DFT results

DFT-HSE06 predicts that S on O's site next to Y on Hf's site in monoclinic HfO2 (space group P21/c) (remark: the host may rearrange around S_O–Y_Hf(+5); S_O–Y_Hf(+5) may not be converged; a level of S_O–Y_Hf may be missing) has a metastable (4+/5+) charge transition level above the VBM of 2.07 eV and a metastable (4+/5+) charge transition level below the CBM of 3.62 eV. DFT-HSE06 gives Hf replacing Zr complexed with Sc replacing Zr in monoclinic zirconia a metastable (+/2+) charge transition level above the VBM of 0.23 eV, a metastable (+/2+) charge transition level below the CBM of 4.97 eV, a metastable (0/+) charge transition level above the VBM of 0.24 eV and a metastable donor ionization energy (0/+) of 4.97 eV. DFT-r2SCAN gives a vacancy of O next to a vacancy of O in HfZrO4 (space group Pc) (an ordered alloy) a metastable (3+/4+) charge transition level above the VBM of 2.95 eV, a metastable (2+/3+) charge transition level above the VBM of 2.84 eV, a metastable acceptor ionization energy (-/0) of 4.13 eV, a metastable (2-/-) charge transition level above the VBM of 4.13 eV, a metastable (3-/2-) charge transition level above the VBM of 4.52 eV and a metastable (4-/3-) charge transition level above the VBM of 4.39 eV.